DFT results

Al4Ga3InN8 [P3m1] by PBEsol => energy of formation -0.91 eV/atom
MoHfSe2Te2 [P3m1] by LDA => energy of formation -0.62 eV/atom